Simulation summary

## isolated neutral Ne–Rb diatomic system, lowest electronic state found, classical scattering by the repulsive part of the potential, by centre-of-mass energy
scalar-relativistic MP2 results
remark: not checked against measurements
momentum-transfer cross section (at 100 eV): 3.13 Å²
momentum-transfer cross section (at 300 eV): 1.78 Å²
momentum-transfer cross section (at 1000 eV): 0.871 Å²
momentum-transfer cross section (at 3000 eV): 0.390 Å²

## isolated neutral Ga–Zr diatomic system, lowest electronic state found, classical scattering by the repulsive part of the potential, by centre-of-mass energy
scalar-relativistic ωB97M-V results
remark: not checked against measurements
momentum-transfer cross section (at 100 eV): 4.28 Å²
momentum-transfer cross section (at 300 eV): 2.61 Å²
momentum-transfer cross section (at 1000 eV): 1.42 Å²
momentum-transfer cross section (at 3000 eV): 0.761 Å²

## isolated neutral H–Mn diatomic system, lowest electronic state found, classical scattering by the repulsive part of the potential, by centre-of-mass energy
scalar-relativistic ωB97M-V results
remark: not checked against measurements
momentum-transfer cross section (at 100 eV): 0.765 Å²
momentum-transfer cross section (at 300 eV): 0.353 Å²
momentum-transfer cross section (at 1000 eV): 0.119 Å²
momentum-transfer cross section (at 3000 eV): 0.0335 Å²

## isolated neutral H–In diatomic system, lowest electronic state found, classical scattering by the repulsive part of the potential, by centre-of-mass energy
scalar-relativistic Hartree-Fock results
remark: not checked against measurements
momentum-transfer cross section (at 100 eV): 1.12 Å²
momentum-transfer cross section (at 300 eV): 0.532 Å²
momentum-transfer cross section (at 1000 eV): 0.196 Å²
momentum-transfer cross section (at 3000 eV): 0.0627 Å²

## an isolated pair of neutral Ga and Ta atoms, lowest electronic state found, classical scattering by the repulsive part of the potential, by centre-of-mass energy
scalar-relativistic LDA results
remark: not checked against measurements
momentum-transfer cross section (at 100 eV): 4.43 Å²
momentum-transfer cross section (at 300 eV): 2.84 Å²
momentum-transfer cross section (at 1000 eV): 1.62 Å²
momentum-transfer cross section (at 3000 eV): 0.916 Å²

## isolated neutral Si–Ni diatomic system, lowest electronic state found, classical scattering by the repulsive part of the potential, by centre-of-mass energy
scalar-relativistic CCSD(T) results
remark: not checked against measurements; less sure, as one determinant describes the pair poorly
momentum-transfer cross section (at 100 eV): 2.80 Å²
momentum-transfer cross section (at 300 eV): 1.73 Å²
momentum-transfer cross section (at 1000 eV): 0.863 Å²
momentum-transfer cross section (at 3000 eV): 0.400 Å²

## isolated neutral As–Os diatomic system, lowest electronic state found, classical scattering by the repulsive part of the potential, by centre-of-mass energy
scalar-relativistic ωB97M-V results
remark: not checked against measurements
momentum-transfer cross section (at 100 eV): 4.68 Å²
momentum-transfer cross section (at 300 eV): 3.05 Å²
momentum-transfer cross section (at 1000 eV): 1.73 Å²
momentum-transfer cross section (at 3000 eV): 0.967 Å²

## isolated neutral K–Au diatomic system, lowest electronic state found, classical scattering by the repulsive part of the potential, by centre-of-mass energy
scalar-relativistic ωB97M-V results
remark: not checked against measurements
momentum-transfer cross section (at 100 eV): 4.42 Å²
momentum-transfer cross section (at 300 eV): 2.75 Å²
momentum-transfer cross section (at 1000 eV): 1.52 Å²
momentum-transfer cross section (at 3000 eV): 0.794 Å²

## isolated neutral Be–Rh diatomic system, lowest electronic state found, classical scattering by the repulsive part of the potential, by centre-of-mass energy
scalar-relativistic ωB97M-V results
remark: not checked against measurements
momentum-transfer cross section (at 100 eV): 2.13 Å²
momentum-transfer cross section (at 300 eV): 1.19 Å²
momentum-transfer cross section (at 1000 eV): 0.537 Å²
momentum-transfer cross section (at 3000 eV): 0.226 Å²

## an isolated pair of neutral C and Br atoms, lowest electronic state found, classical scattering by the repulsive part of the potential, by centre-of-mass energy
scalar-relativistic MP2 results
remark: not checked against measurements
momentum-transfer cross section (at 100 eV): 2.46 Å²
momentum-transfer cross section (at 300 eV): 1.37 Å²
momentum-transfer cross section (at 1000 eV): 0.612 Å²
momentum-transfer cross section (at 3000 eV): 0.259 Å²

## isolated neutral W–Bi diatomic system, lowest electronic state found, classical scattering by the repulsive part of the potential, by centre-of-mass energy
scalar-relativistic MP2 results
remark: not checked against measurements; less sure, as one determinant describes the pair poorly
momentum-transfer cross section (at 100 eV): 6.08 Å²
momentum-transfer cross section (at 300 eV): 3.97 Å²

## isolated neutral Cl–Cr diatomic system, lowest electronic state found, classical scattering by the repulsive part of the potential, by centre-of-mass energy
scalar-relativistic Hartree-Fock results
remark: not checked against measurements
momentum-transfer cross section (at 100 eV): 3.28 Å²
momentum-transfer cross section (at 300 eV): 1.89 Å²
momentum-transfer cross section (at 1000 eV): 0.926 Å²
momentum-transfer cross section (at 3000 eV): 0.422 Å²